First-principles data

Q: What does HSE give for monoclinic silver(I) tricyanomethanide (space group P2₁/m)?
A: The calculated least direct gap is 3.59 eV.